DFT results

With r2SCAN+rVV10 shifted to the HSE06 gap, we obtain for the rubidium lithium ruthenium chloride RbLiRuCl6 (P312) a calculated onset above band gap of 0.04 eV, an onset of direct absorption at 10 per μm of 1.84 eV, a direct absorption at 589 nm of 3.1 per μm and an efficiency of an ideal solar cell 0.5 μm thick by direct absorption of 13.6 %. Calculations on the cobalt palladium platinum germanide Co2PdPtGe2 (P4mm) with DFT-r2SCAN yield a volume of 13.7 Å³ per atom. Calculations on MnFeNiAl (F-43m) with DFT-r2SCAN yield an electrons per atom (filled shells, Al 3p) of 2.7 and a band centre from the Fermi level (filled shells, Al 3p) of -3.60 eV. With DFT-r2SCAN, we obtain for the lithium silver antimonide Li2AgSb (F-43m) a mean electron effective mass of 0.15 electron masses. Calculations on the sodium thallium vanadium chloride NaTl3VCl6 (R-3m) with r2SCAN+U+rVV10 yield a mean Bader charge (Na) of 0.87 e, a mean Bader charge (Tl) of 0.75 e, a mean Bader charge (V) of 1.43 e and a mean Bader charge (Cl) of -0.76 e. With DFT-r2SCAN, we obtain for Y5P4O (I4) an interband ε2 (3 eV) of 7.7 and an interband ε2 (5 eV) of 7.9. Calculations on Ca2Pt9Ga6 (P6/mmm) with DFT-r2SCAN yield a states at Fermi level with spin-orbit coupling of 0.35 per eV per atom. With DFT-r2SCAN, we obtain for intermetallic Ti4MnFe (P4/mmm) (remark: metallic, and in good metals electrons carry most of the heat) a bulk over shear modulus of 1.92, a longitudinal sound speed of 6.21 km/s, a transverse sound speed of 3.44 km/s, a mean sound speed of 3.83 km/s, a Debye temperature of 465 K and a minimum lattice thermal conductivity of 1.2 W/(m K). With r2SCAN+rVV10, we obtain for FeGeAsO (P4/nmm) a field gradient Vzz (As) of -4.92 ×10²¹ V/m², a field gradient's asymmetry (As) of 0.13, a quadrupole coupling size (As) of 37.0 MHz, a highest NQR line (As) of 18.6 MHz, a field gradient Vzz (O) of -4.46 ×10²¹ V/m² and a field gradient's asymmetry (O) of 0.15. Calculations on CsGeAsTe3 (P21/m) with r2SCAN+rVV10 yield a field gradient Vzz (Cs) of 6.66 ×10²¹ V/m², a field gradient's asymmetry (Cs) of 0.91, a quadrupole coupling size (Cs) of 0.552 MHz, a highest NQR line (Cs) of 0.108 MHz, a field gradient Vzz (Ge) of -6.25 ×10²¹ V/m² and a field gradient's asymmetry (Ge) of 0.13. With r2SCAN+rVV10 shifted to the HSE06 gap, we obtain for the rubidium scandium neptunium sulfide Rb3Sc2NpS6 (C2/m) a calculated onset above band gap of 0.05 eV, an onset of direct absorption at 10 per μm of 2.25 eV, a direct absorption at 589 nm of 6.2 per μm and an efficiency of an ideal solar cell 0.5 μm thick by direct absorption of 25.3 %. With r2SCAN+rVV10, we obtain for YAuTe2 (Amm2) a colour CIELAB (L*) of 72, a colour CIELAB (a*) of 1, a colour CIELAB (b*) of 10 and a colour CIELAB (C*) of 10. Calculations on CaTiGe2O7 (C2) with r2SCAN shifted to the HSE06 gap yield a refractive index at 589 nm (at 20° from c) of 1.91, a refractive index at 589 nm (along b) of 1.92 and a refractive index at 589 nm (at 31° from a) of 1.96. Calculations on C28H20Cl6N4 (P-1) with r2SCAN+rVV10 yield an electrons per atom (filled shells, C 2p) of 2.7, a band centre from the valence band top (filled shells, C 2p) of -5.30 eV, an electrons per atom (filled shells, H 1s) of 0.7, a band centre from the valence band top (filled shells, H 1s) of -6.31 eV, an electrons per atom (filled shells, N 2p) of 3.5 and a band centre from the valence band top (filled shells, N 2p) of -3.79 eV. Calculations on intermetallic Ca3Zn2Al4 (C2/m) with DFT-r2SCAN yield a width of hyperbolic range of 0.00 eV and a mean interband ε2 from 800 to 2500 nm of 30. With r2SCAN+rVV10, we obtain for the potassium bismuth chloride K3BiCl6 (P21/c) a nearest neighbours (Bi–Cl) of 2.71 Å and a nearest neighbours (K–Cl) of 3.02 Å.